DFT results

orthorhombic La₂Mg₂Te₅ [Cmc2₁, No. 36] by DFT (r2SCAN) => volume per atom 31.2 Å3/atom
cubic Rb₇LiGe₆Si₂ [Pa-3, No. 205] by DFT (r2SCAN) => magnetic moment per atom 0.00 μB/atom
TaNb2O5 [R-3] by DFT (r2SCAN) => calculated bandgap energy 0.36 eV
triclinic La₂Fe₂GaGe₂Si [P1, No. 1] by DFT (r2SCAN) => incompressibility 91 GPa
orthorhombic MnCu₂ [Pbcm, No. 57], compare: mixture by RPBE against the same mixture relaxed again => RPBE energy relative to the mixture of competing phases 13 meV atom⁻¹
monoclinic TcNiSi₂ [P2₁, No. 4], (201)-oriented surface, spin-restricted by DFT (r2SCAN) => work function φ 4.93 eV
tetragonal Fe₃Co₂ [I4/mmm, No. 139] by DFT (r2SCAN) => incompressibility 196 GPa
Ta3Be12C10 [P4/mmm] by DFT (r2SCAN) => formation energy from the elements -0.17 eV per atom
cubic Ca₆ZrSi₄ [P-43m, No. 215] by DFT (r2SCAN) => elastic shear modulus 15 GPa, modulus of elasticity 40 GPa
ZrTi2O5 [Cmc21] by r2SCAN+U => highest magnetic moment on any atom 0.70 Bohr magnetons, spontaneous magnetization 0.00 T, E(lowest non-FM order) − E(FM) -3.1 meV per magnetic atom
tetragonal ScCoPt₂ [I4/mmm, No. 139] by DFT (r2SCAN) => highest magnetic moment on any atom 2.04 Bohr magnetons, spontaneous magnetization 0.38 T, absolute spin polarisation at the Fermi level 35 %, E(lowest non-FM order) − E(FM) 80 meV per magnetic atom
monoclinic CrVTe₄ [P2₁/c, No. 14] by r2SCAN+rVV10 => formation energy from the elements -0.45 eV per atom
trigonal Mn₂HfSe₄ [P-3m1, No. 164] by r2SCAN+rVV10 => formation energy from the elements -1.10 eV per atom
cubic zinc thiogallate (ZnGa₂S₄) [Fd-3m, No. 227] by DFT (PBEsol) => formation energy from the elements -0.67 eV per atom
monoclinic RbTlS₃ [P2₁, No. 4] by r2SCAN+rVV10 => formation energy from the elements -0.58 eV per atom
triclinic MnVO₃ [P-1, No. 2], double counting: following, bands: pbesol, kelvin: 600 by PBEsol+DMFT at 600 K => smaller of the magnetic-ion shares of the valence and conduction band edge states in DMFT, taken as 0 when no gap exists or a wide band sets it 83 %